DFT results

cotunnite (PbCl₂), +2.25% [010]/[100] shear strain
functional: LDA
effective mass of electrons: 0.94 m_e

Nb₃Te₂ (I4/mmm, tetragonal)
functional: r2SCAN+rVV10
computed energy band gap: 0.00 eV

PtIr₃Ba₂ (Cm, monoclinic)
functional: PET-OMat-S (machine-learned potential)
shear modulus (VRH average): 38.92 GPa
E_VRH: 104.1 GPa
maximum phonon frequency at Γ (simulation cell): 146.4 cm^-1
total energy with respect to the R-3m-ordered phase: -5.861 meV per atom
VRH Poisson's ratio: 0.338
isotropic aggregate VP: 3.413 km s⁻¹

Au₃Hf₅ (P4/mmm, tetragonal)
functional: PBEsol
average DOS within approximately ±0.2 eV of the Fermi level: 0.719 states/eV per atom
shear modulus (VRH average): 37.89 GPa
E_VRH: 104.7 GPa
elastic stiffness constant C11: 197.3 GPa
elastic stiffness constant C12: 102.1 GPa
elastic stiffness constant C13: 142.9 GPa